r2SCAN+SOC run on BiNbO4 (bismuth niobate) (I41/a), electrons in the conduction band finished: highest power factor over relaxation time (300 K) = 27 ×10¹⁰ W/(m K² s), highest power factor over relaxation time (600 K) = 37 ×10¹⁰ W/(m K² s), highest power factor over relaxation time (900 K) = 42 ×10¹⁰ W/(m K² s)
HSE06 hybrid DFT run on GaAgSiSe4 (I-4) finished: electronic permittivity = 6.58, refractive index = 2.56, birefringence = 0.006, reflectance below the gap = 0.193, electronic polarisability = 26.3 Å³ per formula unit
HSE06+SOC run on NH4Al(CO3)(OH)2 (AACH) (Pnma), electrons in the conduction band finished: highest power factor over relaxation time (300 K) = 3.3 ×10¹⁰ W/(m K² s), highest power factor over relaxation time (600 K) = 10 ×10¹⁰ W/(m K² s), highest power factor over relaxation time (900 K) = 18 ×10¹⁰ W/(m K² s)
r2SCAN meta-GGA run on Al2CaSiO6 (Cc) finished: mean on site force constant (Ca) = 145 N/m, mean on site force constant (Al) = 388 N/m, mean on site force constant (Si) = 728 N/m, mean on site force constant (O) = 312 N/m
HSE06+SOC run on ZrSr6O8 (Fm-3m), electrons in the conduction band finished: Seebeck coefficient at 300 K (doping 1e+18 per cm³) = -422 μV/K, Seebeck coefficient at 300 K (doping 1e+19 per cm³) = -233 μV/K, Seebeck coefficient at 300 K (doping 1e+20 per cm³) = -122 μV/K, Seebeck coefficient at 300 K (doping 1e+21 per cm³) = -52 μV/K
HSE06+SOC run on SrTeO3·H2O (P21/c), mobile holes (h⁺) (remark: The holes are so heavy that they may hop rather than move in bands, which the calculation assumes) finished: highest power factor over relaxation time (300 K) = 6.2 ×10¹⁰ W/(m K² s), highest power factor over relaxation time (600 K) = 8.1 ×10¹⁰ W/(m K² s), highest power factor over relaxation time (900 K) = 8.5 ×10¹⁰ W/(m K² s)
r2SCAN meta-GGA run on Ga4V2Sc (I4/mmm) finished: mean phonon frequency (Sc) = 192 cm-1, mean phonon frequency (V) = 231 cm-1, mean phonon frequency (Ga) = 165 cm-1
r2SCAN meta-GGA run on K2TiO3 (Cmcm) finished: rms displacement along one axis at 298 K (K) = 0.131 Å, rms displacement along one axis at 298 K (Ti) = 0.084 Å, rms displacement along one axis at 298 K (O) = 0.125 Å
r2SCAN+U run on Cr2MnTeO8 (Cmmm), 600 K finished: frequency below which heat is carried (50%) = 109 cm-1, frequency below which heat is carried (90%) = 291 cm-1
HSE06+SOC run on La4As2O4S5 (P1), mobile holes (h⁺) finished: Seebeck coefficient at 900 K (doping 1e+18 per cm³) = 729 μV/K, Seebeck coefficient at 900 K (doping 1e+19 per cm³) = 530 μV/K, Seebeck coefficient at 900 K (doping 1e+20 per cm³) = 331 μV/K, Seebeck coefficient at 900 K (doping 1e+21 per cm³) = 124 μV/K
r2SCAN+SOC run on C4H6N11NaO2 (C2/c), electrons in the conduction band finished: Seebeck coefficient at 600 K (doping 1e+18 per cm³) = -755 μV/K, Seebeck coefficient at 600 K (doping 1e+19 per cm³) = -556 μV/K, Seebeck coefficient at 600 K (doping 1e+20 per cm³) = -358 μV/K, Seebeck coefficient at 600 K (doping 1e+21 per cm³) = -158 μV/K
r2SCAN meta-GGA run on Zn2TeSe (I-42d) finished: refractive indices for light polarised (across c) = 2.678, refractive indices for light polarised (along c) = 2.686
r2SCAN+rVV10 run on Ca2SrSe3 (P-3m1) finished: rms displacement along one axis at 0 K (Sr) = 0.042 Å, rms displacement along one axis at 0 K (Ca) = 0.052 Å, rms displacement along one axis at 0 K (Se) = 0.043 Å
r2SCAN meta-GGA run on HfBa2OS3 (Immm) finished: highest phonon frequency = 687 cm-1, highest longitudinal phonon frequency at gamma = 524 cm-1, mean phonon frequency = 184 cm-1, Debye temperature of the mean phonon frequency = 353 K, widest phonon gap = 17 cm-1, zero point energy = 34.3 meV/atom
r2SCAN meta-GGA run on YMoB4 (Pbam), at 600 K finished: lattice thermal conductivity = 17 W/(m K), isotopically pure lattice thermal conductivity = 18 W/(m K), lattice thermal conductivity in 100 nm grains = 9.3 W/(m K), lattice thermal diffusivity = 4.9 mm²/s, isochoric heat capacity = 3.45 MJ/(m³ K), heat capacity weighted anharmonic linewidth percent of frequency = 1.0
r2SCAN+SOC run on NbTlOBr4 (C2) finished: undoped Seebeck coefficient (600 K) = 171 μV/K, undoped Seebeck coefficient (900 K) = 150 μV/K